Simulation summary

Ag2SnTeSe2 (No. 36), small electron polaron
functional: r²SCAN+rVV10
remark: no self-trapped carrier was found
EST: 0.00 eV

SrIn2Se4 (No. 70), small electron polaron
functional: r²SCAN+rVV10
remark: no self-trapped carrier was found
EST: 0.00 eV